formula & space group & system & functional & remark & surface energy [J/m²] \\
\hline
SrGaTaO5 & C2/c & (10-2) surface & r2SCAN & - & 1.05 \\
(001) Ag1 Cs2 Nb1 Se4 surface & Fddd & - & r2SCAN+rVV10 & - & 0.18 \\
Zr2AlSi2 & P4/mbm & (221) surface & r2SCAN & - & 1.45 \\
monoclinic Sr$_{15}$Co$_{8}$SnNb$_{8}$O$_{48}$ & C2 & (11$\bar{1}$) face, no spin & r2SCAN+U & may be polar & 1.61 \\